{"compound": "Ga4Al2P5Sb", "space_group": "Pm", "method": "GGA-PBEsol", "hole mass (harmonic mean over directions) [m_e]": 0.263, "shear modulus (Hill average) [GPa]": 45.17, "Young's modulus (Hill average) [GPa]": 113.3}
{"compound": "MgGe3O4", "space_group": "P4mm", "method": "revTPSS", "hole mass (harmonic mean over directions) [m_e]": 1.218}
{"compound": "ZrSi3O8", "space_group": "Cmmm", "method": "LDA", "hole mass (harmonic mean over directions) [m_e]": 1.676}
{"compound": "LaBiGa2O6", "space_group": "P-3m1", "method": "GGA-PBE", "hole mass (harmonic mean over directions) [m_e]": 2.432}
{"compound": "CaZn3O4", "space_group": "I-42m", "method": "GGA-PBEsol", "hole mass (harmonic mean over directions) [m_e]": 1.062}
{"compound": "K2Na3Ag3Se4", "space_group": "Cm", "system": "-2% biaxial strain in the (001) plane", "method": "GGA-PBE", "remark": "doubtful", "hole mass (harmonic mean over directions) [m_e]": 0.862}
{"compound": "LaAlTa2O8", "space_group": "C2", "system": "under biaxial strain of +2% in the (100) plane", "method": "GGA-PBE", "remark": "doubtful", "hole mass (harmonic mean over directions) [m_e]": 3.047}
{"compound": "Hf2N2S", "space_group": "P-3m1", "method": "r²SCAN", "hole mass (harmonic mean over directions) [m_e]": 0.430, "shear modulus (Hill average) [GPa]": 90.07, "Young's modulus (Hill average) [GPa]": 232.0, "elastic constant C11 [GPa]": 316.7, "elastic constant C12 [GPa]": 156.6}
{"compound": "Al3P2As", "space_group": "P3m1", "method": "GGA-PBE", "hole mass (harmonic mean over directions) [m_e]": 0.309, "shear modulus (Hill average) [GPa]": 45.64, "Young's modulus (Hill average) [GPa]": 114.2, "elastic constant C11 [GPa]": 145.8, "elastic constant C12 [GPa]": 46.54}
{"compound": "Y2CdS4 thiospinel", "system": "under biaxial strain of -0.5% in the (001) plane", "method": "r²SCAN", "hole mass (harmonic mean over directions) [m_e]": 0.567, "energy relative to the unstrained cell [meV/atom]": 0.293, "mean in-plane stress, positive in tension [GPa]": -0.380}
{"compound": "HfSiC2", "space_group": "P3m1", "method": "GLLB-SC", "hole mass (harmonic mean over directions) [m_e]": 1.138}
{"compound": "CaPbHfTiO6", "space_group": "Pm", "method": "GGA-PBEsol", "remark": "doubtful: the cell's symmetry or starting geometry may have kept it from a lower structure", "hole mass (harmonic mean over directions) [m_e]": 1.663}
{"compound": "ordered Mg0.6Zn0.4O", "space_group": "R-3m", "method": "GGA-PBE", "hole mass (harmonic mean over directions) [m_e]": 1.112}
{"compound": "InGaAl2S6", "space_group": "R3", "method": "GGA-PBE", "hole mass (harmonic mean over directions) [m_e]": 0.662}
{"compound": "ordered KCl0.5Br0.5", "space_group": "R-3m", "system": "under biaxial strain of +1% in the (0001) plane", "method": "r²SCAN", "remark": "doubtful", "hole mass (harmonic mean over directions) [m_e]": 1.864}
{"compound": "ordered HfS1.75Se0.25", "space_group": "Pm", "method": "PBE+D3(BJ)", "hole mass (harmonic mean over directions) [m_e]": 0.324}
{"compound": "wurtzite CdTe", "space_group": "P6_3mc", "method": "GGA-PBEsol", "hole mass (harmonic mean over directions) [m_e]": 0.164, "shear modulus (Hill average) [GPa]": 13.81, "Young's modulus (Hill average) [GPa]": 37.32, "elastic constant C11 [GPa]": 61.06, "elastic constant C12 [GPa]": 35.04, "experiment": "CdTe (F-43m): hole mass 0.72 m_e, shear modulus 13.9 GPa (polycrystal), Young's modulus 38.1 GPa (literature aggregate value)"}
{"compound": "In2Al2S5O", "space_group": "C2", "method": "r²SCAN", "hole mass (harmonic mean over directions) [m_e]": 0.685}
{"compound": "ordered Mg0.5Zn0.5SnO3", "space_group": "R3", "method": "LDA", "hole mass (harmonic mean over directions) [m_e]": 1.935, "shear modulus (Hill average) [GPa]": 69.64, "Young's modulus (Hill average) [GPa]": 184.0, "elastic constant C11 [GPa]": 312.8, "elastic constant C12 [GPa]": 149.5}
{"compound": "ordered SnS1.75Se0.25", "space_group": "R3m", "system": "under biaxial strain of +3.6% in the (0001) plane", "method": "GGA-PBEsol", "hole mass (harmonic mean over directions) [m_e]": 0.740, "energy relative to the unstrained cell [meV/atom]": 15.70, "mean in-plane stress, positive in tension [GPa]": 2.826}
{"compound": "MgCd2ZnTe4", "space_group": "Pm", "system": "at 3 GPa", "method": "GLLB-SC", "hole mass (harmonic mean over directions) [m_e]": 0.290}
{"compound": "CdZn5S3Se3", "space_group": "P3m1", "system": "+0.75% shear strain between [1-100] and [11-20]", "method": "optB88-vdW", "hole mass (harmonic mean over directions) [m_e]": 0.328}
{"compound": "rhombohedral RbGeI3", "method": "GGA-PBEsol", "hole mass (harmonic mean over directions) [m_e]": 0.037, "shear modulus (Hill average) [GPa]": 9.53, "Young's modulus (Hill average) [GPa]": 23.90, "elastic constant C11 [GPa]": 33.11, "elastic constant C12 [GPa]": 10.09}
{"compound": "ordered Cs0.5Rb0.5CdF3", "space_group": "Fm-3m", "system": "under uniaxial strain of +1% in the [111] direction", "method": "PW91", "remark": "doubtful", "hole mass (harmonic mean over directions) [m_e]": 1.019}